{"compound": "Na3BN2", "space_group": "P2_1/c, monoclinic", "system": "Si_{B} defect, 1 out of 4", "method": "PBE", "ΔE_sub [eV]": 2.29}
{"compound": "Pb2MgSeTe2", "space_group": "P3m1, trigonal", "system": "In_{Pb} defect (next to 6 Te), 1 out of 8", "method": "PBEsol", "ΔE_sub [eV]": 0.42}
{"compound": "Al2CTe", "space_group": "R3m, rhombohedral", "system": "Si_{Al} defect (4-fold site), 1 out of 32", "method": "PET-OMat-S (machine-learned potential)", "ΔE_sub [eV]": 0.74}
{"compound": "V6GaSi", "space_group": "Pm-3, cubic", "system": "As_{Si} defect, 1 out of 4", "method": "PBE", "ΔE_sub [eV]": 0.05}
{"compound": "WMoSeTe3", "space_group": "P3m1", "system": "As substituting for Te (site 2 of 3), 1 in 12", "method": "rev-vdW-DF2", "ΔE_sub [eV]": 0.60}
{"compound": "Sc4InAl2GaN8", "space_group": "P2/m", "system": "Si substituting for Al, 1 in 4", "method": "r2SCAN", "ΔE_sub [eV]": 2.30}
{"compound": "Th2SbO2I", "space_group": "P4mm", "system": "Te substituting for I, 1 in 4", "method": "AM05", "remark": "doubtful: it includes the strain energy of another functional's geometry", "ΔE_sub [eV]": -0.06}
{"compound": "SnSi2", "space_group": "P-3m1", "system": "P substituting for Si (next to 1 Si and 3 Sn), 1 in 16", "method": "PET-MAD-S 1.6 (machine-learned potential)", "ΔE_sub [eV]": -0.25}